Calculated properties

CHGNet 0.3.0 (machine-learned potential) run on B2Al4P5As (P3m1), +1.5% (0001) biaxial strain, out-of-plane dimension fixed finished: strain energy per atom = 3.245 meV/atom, average in-plane stress (σ_xx + σ_yy)/2 (tensile > 0) = 1.940 GPa
PBEsol run on MgMnPt2 (Pmmm), +2.25% [110] uniaxial strain (remark: doubtful) finished: strain energy per atom = 2.987 meV/atom